Computed values

According to GGA-PBEsol, a (0 1 0) slab of TiTa [Cmmm] (13.7 Å film) has a theoretical bandgap of 0.00 eV.

According to GGA-PBEsol, Ag2Al3 [P-3m1] has a DOS within ~0.4 eV of EF of 0.301 states/eV per atom.

According to r²SCAN, hafnium(IV) nitride (Hf3N4) [I-43d] has a lattice parameter a of 7.534 Å.

At the LDA level, a nanosheet of In3Ga3Se4Te2 [Cm] (2 layers) (remark: doubtful) shows an electron affinity of 4.54 eV.